First-principles data

- Sr3Cu2Si2 (strontium copper silicide) (space group #12): DFT (r2SCAN) absorptive part of the interband relative permittivity at 3 eV 7.5, absorptive part of the interband relative permittivity at 5 eV 5.5
- N2STe2Y4 (space group #12): r2SCAN shifted to the HSE06 gap n(589 nm) at 60° from c 2.72, RI at 589 nm (vibration direction 18° from a) 3.00, index of refraction along b at a wavelength of 589 nm 3.01
- Y-Sc-Ag compound Y2ScAg (space group #44): DFT (r2SCAN) magnetic moment per atom 0.00 μB/atom
- Hg2P2Se6 (space group #15): r2SCAN+rVV10 second-order elastic constant C44 8.1 GPa, second-order elastic constant C55 5.6 GPa, second-order elastic constant C66 19.7 GPa, second-order elastic constant C15 -1.6 GPa, second-order elastic constant C25 0.5 GPa, second-order elastic constant C35 1.3 GPa